First-principles data

crystal, space group, method, result
Ca2Pt3GaAl4, "P-4m2, tetragonal", r2SCAN, quadrupole coupling size (Ga) 19.9 MHz; highest NQR line (Ga) 9.95 MHz
Y6P2Te3Se, C2/m, r²SCAN+rVV10, reflectance (450 nm) 23 %; reflectance (550 nm) 25 %; reflectance (633 nm) 22 %; reflectance (650 nm) 24 %
SrMgGaAl2, "Imm2, orthorhombic", r2SCAN, colour CIELAB (L*) 80; colour CIELAB (a*) 1; colour CIELAB (b*) 3; colour CIELAB (C*) 3
Mg2UTeO8, "Cmmm, orthorhombic", HSE06, computed band gap 3.27 eV
Ag2Au3Ga2, C2/m, r2SCAN, "electrons per atom (filled shells, Ag 4d) 9.8; band centre from the Fermi level (filled shells, Ag 4d) -4.91 eV; electrons per atom (filled shells, Au 5d) 9.7; band centre from the Fermi level (filled shells, Au 5d) -5.00 eV; electrons per atom (filled shells, Ga 4s) 1.4; band centre from the Fermi level (filled shells, Ga 4s) -6.73 eV"
CaGa2P2, R-3m, r2SCAN, gap slope with pressure -41.7 meV/GPa; computed gap slope with log volume 2.96 eV; computed least direct gap slope with log volume -5.68 eV; hydrostatic bulk modulus 71.1 GPa
Sr4RuO6, "R-3c, rhombohedral", r2SCAN, Neel temperature 17 K; mean field temperature 25 K; Curie Weiss temperature -31 K; magnon bandwidth 6.6 meV; fastest magnon speed 4.1 km/s; slowest magnon speed 1.6 km/s
CaAcMo2O8, "I-4, tetragonal", r²SCAN+U, hole mass (in the ab plane) 4.0 m_e; hole mass (along c) 40 m_e
Cs3Cr2Br7, "I4/mmm, tetragonal", r²SCAN+U+rVV10, magnetisation 0.24 T; spin polarisation at Fermi level 100 %
ScCrCo2Sb2, Pmn21, r2SCAN, mean Bader basin volume (Sc) 11.1 Å³; mean Bader basin volume (Cr) 12.7 Å³; mean Bader basin volume (Co) 15.5 Å³; mean Bader basin volume (Sb) 26.0 Å³
NiSnO3, R3c, HSE06, sizes of the largest moments within atomic spheres (Ni) 1.70 μB
Na3LiMo2O6, "P-1, triclinic", r²SCAN+U, distance to the next valence band of its spin 0.19 eV